| crystal | space group | case | theory | result |
|---|---|---|---|---|
| B$_{2}$Co$_{3}$Sc | #191 | - | DFT-r2SCAN | incompressibility 226 GPa |
| LiO$_{2}$V | #227 | - | DFT-r2SCAN | formation enthalpy -2.54 eV atom⁻¹ |
| In2Sn7Te10 | P4/mmm | - | r²SCAN+rVV10 | density 6.43 g/cm³; E$_{coh}$ per atom 3.12 eV atom⁻¹; density of states at the Fermi level 0.475 per eV per atom |
| lead manganite (PbMnO$_{3}$) | #186 | - | r²SCAN+U | density 7.45 g/cm³ |
| tetragonal Ge$_{3}$Nb$_{5}$ | - | - | DFT-r2SCAN | formation enthalpy -0.56 eV atom⁻¹ |
| CaFe2P2 | I4/mmm | - | DFT-PBEsol | density 5.13 g/cm³; density of states at the Fermi level 0.38 per eV per atom |
| Ag$_{7}$Pd$_{6}$RhZn$_{6}$ | #8 | (100) face | DFT-r2SCAN | surface energy γ 1.11 J/m^2 |
| FeLu$_{6}$O$_{24}$V$_{5}$ | #119 | - | r²SCAN+U | density 6.32 g/cm³; signed distance to the hull of all other phases (positive above) 38 meV atom⁻¹ |
| N$_{3}$OYZr$_{3}$ | #221 | (310) face | DFT-r2SCAN | surface energy γ 1.73 J/m^2 |
| C$_{3}$Pt$_{2}$Ti$_{4}$ | #164 | (0001) face, slab: large | the study of adsorption in BEEF-vdW (on RPBE's structures) | BEEF-vdW error estimate for E$_{ads}$(F) 0.18 eV |
| Na2Si4O9 | P-421m | - | r²SCAN+rVV10 | atomic volume 13.8 A^3/atom |
| GaLiRuSn | #216 | - | DFT-r2SCAN | atomic volume 15.4 A^3/atom |
| Ni$_{4}$ScSi | #66 | (010) face, nonmagnetic calculation | DFT-r2SCAN | surface energy γ 2.02 J/m^2 |
| K$_{3}$ScTe$_{3}$ | #12 | - | r²SCAN+rVV10 | shear modulus 6 GPa; Young's modulus 17 GPa |
| Ga2AlP3 | Cmc21 | - | DFT-r2SCAN | density 3.52 g/cm³; signed distance to the hull of all other phases (positive above) 11 meV atom⁻¹; E$_{coh}$ per atom 3.83 eV atom⁻¹ |
| BaLa$_{2}$Sr$_{2}$Te$_{6}$Th | #115 | - | r²SCAN+rVV10 | incompressibility 50 GPa |